Calculated properties

| formula | case | functional | remark | result |
|---|---|---|---|---|
| perovskite BaZrO3 | (111) film at 0% biaxial strain, space group C2/m, pseudocubic axes a ≤ b ≤ c | r2SCAN+rVV10 | not checked against measurements; its symmetry isn't settled | lattice parameter a 4.193 Å; unit cell parameter b 4.193 Å; unit cell parameter c 4.196 Å; volume per f.u. 73.77 Å^3; mean angle subtended at a shared anion by adjacent octahedral cations 176.2 degrees |
| the reaction Ir(C2H4)2(Cp)* → Ir(C2H4)2* + (Cp)* on Ir(211) | - | r2SCAN+rVV10//rev-vdW-DF2 | the same calculation in rev-vdW-DF2 missed its lab check; it probably has a faster way to split; DFT didn't follow the whole path | activation barrier relative to the adsorbed reactant 0.57 eV; E_TS − E(gas-phase reactant) -3.72 eV |